Compound, Symmetry, System, Functional, Remark, Result
α-cristobalite SiO2(101) with 4.9 single silanols per nm², -, "band of the antisymmetric N-C stretch of CH3 bonded to N (mixed with the rock of CH3 bonded to N; 3 modes per cell) at the reacting site after the step Zr-O-H* + Hf(NMe2)4 → Zr-O-Hf(NMe2)3* + HNMe2 (earlier: ZrCl4 binds at O-H and loses Cl as HCl, then H2O replaces the grafted group's Cl with OH, releasing HCl (three times)), 1.6 nm² cell", r2SCAN+rVV10, not checked against measurements; the product may have lower forms, surface-normal component of the infrared intensity per cell 24 km/mol
solid Os2(C5Me5)2H4, -, "molecular crystal, space group P2/c, Z = 2 in the primitive cell", rev-vdW-DF2, -, mass density 2.209 g/cc; unique-axis lattice constant 8.484 angstrom; lowest optical phonon frequency at Γ 21 cm⁻¹
a Ge dangling bond (backed by three Ge) near the interface of HfO2 on Ge(001), -, "0.7 Å into the Ge from interface 2, the lower (001) face of Ge against HfO2, total charge 0, reaction: Ge• + H2 → Ge-H + H", HISS, one path at one site in one model; an end point may not be fully relaxed; may include a change elsewhere in the stack; not checked against measurements, E(separated products) − E(separated reactants) 1.32 eV
reaction cyclo[C(CHCH2)CHCHCHCH]* → cyclo[C(CCH2)CHCHCHCH]* + H* on Ni-terminated δ-Ni2Si(100) (axes b < a < c) precovered with 15.3 Si per nm², -, in-plane cell area 1.05 nm², optB88-vdW//rev-vdW-DF2, "the same calculation in rev-vdW-DF2 missed its lab check on clean surfaces' barriers; the barrier may be too high, as the path starts above the reactants' lowest state", "activation energy from the adsorbed reactant 1.71 eV; ΔEa,app (covered − clean), with gas-phase reference states 1.47 eV"
cleavage of the Si-N bond in Si(NH2)2(OH)-NH2 (Si3N4 cluster model) by aqueous HF in the presence of H3PO4, -, "3 additional explicit water molecules, 1 M preassociated etchant, associative pathway", ωB97M-V/C-PCM//B3LYP-D4, this method missed its lab check; ωB97M-V's Si-N barriers are far below those from measured etch rates, "Gibbs free energy barrier at 25 °C (largest rise from the reactants or any preceding minimum, including off-path minima) 56.9 kJ mol⁻¹; lg(k/s⁻¹) per bond from Eyring theory at 25 °C and c(preassociated etchant) = 1 mol/L 2.8"
an adlayer of CH3C on Rh(100), -, 1.16 nm² cell, r2SCAN+rVV10//rev-vdW-DF2, "a forced packing, past saturation", "average formation energy per adsorbate at a coverage of 11.2 nm⁻², relative to gas-phase CH4 and H2 1.90 eV; average formation energy per adsorbate at a coverage of 12.0 nm⁻², relative to gas-phase CH4 and H2 2.25 eV"
short-circuited TiN(111)/Pca2_1-Hf0.5Zr0.5O2(001)/TiN(111) heterostructure with each electrode terminated by its Ti plane, -, "8 cation planes thick, ordered alloy, rock-salt TiN strained to the film, abrupt single-domain model, polarization relative to cubic fluorite, W in place of the metal of the electrode's first plane at the top interface, polarized away from the top interface", r2SCAN+rVV10, the same calculation in HSE06 missed its lab check; the film became distorted at an interface, electron barrier height for polarization directed away from the interface 1.33 eV; electron SBH at the interface on the head side of the polarization vector 0.39 eV; φBp at the interface where P points from the electrode into the film 3.24 eV; Φp (P pointing toward the interface) 4.18 eV
interstitial F in amorphous In-Ga-Zn oxide (In:Ga:Zn = 2:1:2), -, -, HSE06 (relaxed in HSE06), a learned potential made the glass; not checked against measurements; a lower hop is often missed; one hop doesn't show how mobile it is, "SD of the lowest hop barrier over sites, F hopping at charge -1 0.43 eV"
wurtzite ZnO(0001) surface bearing 5.6 bridging OH groups per nm², -, "etch step *Zn + *OH + HF(g) + HF(g) → *Zn-F + HF(g) + H2O(g) (HF turning OH into H2O, with a second HF as the proton's relay), simulation cell of 1.08 nm²", r2SCAN+rVV10, the polar slab has an unscreened field; the saddle covers only a later part of the step; charges from the smooth valence density, net Bader charge on the O atom involved in the reaction at the transition state -1.34 e
TiC, Fm-3m, "S trapped at a vacancy of Ti, S next to 5 Ti and 6 C, host C displaced off the lattice sites", r2SCAN, "not checked against measurements; the lowest interstitial has a host atom off its site, which may take a high barrier to reach; in the undisturbed crystal it would dissolve less, bind to vacancies much more strongly and perhaps move faster; the lone vacancy reconstructs, with host C displaced off the lattice sites", "Eb of interstitial S to the vacancy (no ZPE, Eb > 0 for attraction) 3.71 eV; interstitial S–vacancy binding energy including zero-point energy (positive = attractive) 3.71 eV"
interstitial C near the nitrided SiO2/4H-SiC(11-20) interface, -, "depth 0.9 Å in 4H-SiC (interface 2), coordination 1C+2Si for q = +2, 4Si for q = -2", HISS, one site in one model; one charge is only metastable; the defect moves or rebonds away from this site; its depth differs with its charge; the same calculation in HSE06 missed its lab check, (+2/+1) charge transition level above the VBM of 4H-SiC -0.13 eV
AlAs, F-43m, "stretched equally in all directions within (100), thickness unconstrained", HSE06 on r2SCAN geometries, "not checked against measurements; a rough estimate, from a coarse k-mesh", theoretical biaxial strength estimated at the peak-stress strain from r2SCAN 14.9 GPa
fluorinated (-111) facet of m-HfO2 carrying 18.3 F per square nanometre, -, "reaction Hf(NH3)* + 4 F* → Hf vacancy + HfF4(NH3)(g) at a top Hf atom (originally bonded to 6 F; already out on the surface, 6.3 Å from its lattice site), restructured surface, 1.31 nm² supercell", r2SCAN+rVV10, "not checked against measurements; the surface has many rebuilt forms, and lower ones may exist; the surface is metastable, as it has a lower form", etch product desorption energy 3.10 eV
zinc-blende GaAs, F-43m, "Si on As's site next to Zn on Ga's site, charge -1, spin 1/2, about C3v symmetry, nucleus: Ga with 4 As at 2.45 to 2.46 Å, 6.18 Å from the atom with the most spin, mean of 3 alike", r2SCAN on HSE06 geometries, the isotropic part lacks core polarization; in a test radical the isotropic part was over 25% off the all-electron value, A_iso(⁶⁹Ga) 29.1 MHz; dipolar hyperfine coupling T(⁶⁹Ga) (A∥ = A_iso + 2T) 5.49 MHz
α-Al2O3, R-3c, "zinc substitutional on aluminum complexed with the copper interstitial (Zn_Al–Cu_i), charge 0, atom: Al with 6 O at 1.78 to 2.17 Å and 1 Cu at 2.17 Å, 2.2 Å from the defect", r2SCAN, -, net Bader charge on Al in the ground state 2.48 e; Δq_Bader(Al) relative to the pristine bulk -0.04 e
Nb at the (10-13)[1-210] symmetric tilt grain boundary in hcp Ru, -, "substituting for Ru 2.6 Å from the boundary plane, one solute atom per 0.67 nm²", r2SCAN, this method missed its lab check, "solute segregation energy, referenced to a substitutional site in bulk Ru (negative values favour segregation) 0.03 eV"